* orthorhombic diniobium carbide (Nb2C) (Pnma): DFT (r2SCAN) atomic volume 14.1 Å3/atom
* tetragonal ordered Sr3Ge0.75Si0.25O2 (P42/nmc): the study of doping limits (r2SCAN, against HSE06's band edges) Fermi-level limit for hole doping, measured upward from the top of the valence band 0.01 eV
* orthorhombic Y5Th2Sc2 (Cmcm): r2SCAN+rVV10 atomic volume 31.1 Å3/atom
* trigonal Mg12Ga14Sn2Se21S14 (P-3): HSE06+D3 net magnetization 0.00 μ_B/atom
* tetragonal K2PdSi5S12 (P4/nbm): DFT (r2SCAN) net magnetization 0.00 μ_B/atom
* orthorhombic Fe7Cu2 (Fmmm): DFT (r2SCAN) (remark: the magnetic order is undecided) maximum magnetic moment on an individual atom 2.84 μ_B, magnetization 0.00 T, absolute DOS spin polarization at EF 0.00 %, energy of the lowest non-ferromagnetic order relative to the ferromagnetic state -2 meV per magnetic atom
* orthorhombic lanthanum monosilicide (LaSi) (Cmcm): DFT (r2SCAN) maximum magnetic moment on an individual atom 0.16 μ_B, magnetization 0.00 T, absolute DOS spin polarization at EF 0.00 %, energy of the lowest non-ferromagnetic order relative to the ferromagnetic state -14 meV per magnetic atom
* orthorhombic ordered Na0.5Li0.5Ga2 (Immm): r2SCAN+rVV10 net magnetization 0.00 μ_B/atom
* rhombohedral Li2MgZr2N4 (R-3m), neutral V_N: r2SCAN with the RPA's correction V_N formation energy (RPA-corrected) 4.01 eV
* tetragonal Cu2BeGeS4 (I-42m): DFT (r2SCAN) crystal density 4.08 g/cm^3, energy relative to competing phases 26 meV atom⁻¹, atomization energy per atom 4.00 eV/atom
* monoclinic silver nickelate (AgNiO2) (P21/m): DFT (r2SCAN) Wulff-shape surface energy Σγ_hkl A_hkl/ΣA_hkl 0.59 J/m², relative area of the most exposed facet family in the Wulff construction 57 %, elongation of the Wulff shape 1.06
* rhombohedral CaMgSe2 (R-3m): r2SCAN+rVV10 G-modulus 39 GPa, E 96 GPa
* monoclinic Sm2MgSiO6 (P21/c): DFT (r2SCAN) atomic volume 10.6 Å3/atom
* monoclinic Mg4MnTaN6 (C2/m), (132) face: DFT (r2SCAN) surface energy σ 0.81 J/m²
* Mg3B4 (R-3m): revTPSS formation energy -0.12 eV/atom
* monoclinic Ca4SnS5 (C2/m): DD-r2SCANH with spin-orbit coupling excess of the smallest direct bandgap over the fundamental bandgap at the DD-r2SCANH level 0.21 eV
* cubic IrAg27Al4 (Pm-3m): DFT (r2SCAN) bulk modulus B 112 GPa
* orthorhombic Na3MgP2O6N (C2221): r2SCAN+rVV10 atomic volume 11.9 Å3/atom
* sigma-nickel pyrophosphate: r2SCAN+U maximum magnetic moment on an individual atom 1.74 μ_B, magnetization 0.00 T, energy of the lowest non-ferromagnetic order relative to the ferromagnetic state -3 meV per magnetic atom
* orthorhombic Nb3SiC (Cmcm): DFT (r2SCAN) crystal density 7.35 g/cm^3, energy relative to competing phases -1 meV atom⁻¹, atomization energy per atom 7.03 eV/atom, D(EF) 0.44 per eV per atom
* cubic HfRuIrIn (F-43m), H_i: DFT (PBEsol) binding energy for single-H insertion -0.58 eV, volume change on inserting one H atom 3.8 Å3, H-induced change in net cell magnetic moment (one atom added) 0.00 μ_B
* triclinic ZnGa2TeS3 (P1): hybrid DFT (HSE06) computed Eg (direct) 2.65 eV, computed Eg (with SOC) 2.59 eV
* Y7Ga16Pb (P6/mmm): DFT (r2SCAN) G-modulus 50 GPa, E 124 GPa
* tetragonal Nb4O5 (P42/nmc): r2SCAN+rVV10 formation energy -2.46 eV/atom
* orthorhombic ScWB3 (Cmcm): DFT (r2SCAN) atomic volume 9.9 Å3/atom
* tetragonal SrIr2Si2 (P4/nmm): DFT (r2SCAN) crystal density 9.96 g/cm^3, atomization energy per atom 5.96 eV/atom, D(EF) 0.403 per eV per atom
* BiIrSe (P213), (100) surface: DFT (r2SCAN) surface energy σ 0.97 J/m²
* tetragonal ZrOSe (P4/nmm): DFT (r2SCAN) formation energy -2.60 eV/atom
* monoclinic Be11RhSe12 (C2), (001) face: DFT (r2SCAN) (remark: perhaps lowered by a distortion) surface energy σ 0.34 J/m²
* Gd8Ti4O19 (P-1): hybrid DFT (HSE06) computed Eg 2.02 eV
* NbFe10Co18Ni4Cu2Ga13 (Pm): DFT (r2SCAN) atomic volume 11.9 Å3/atom
* monoclinic ZnCoO3 (C2/c): hybrid DFT (HSE06) computed Eg (direct) 2.01 eV, crystal density 5.72 g/cm^3, energy relative to competing phases 246 meV atom⁻¹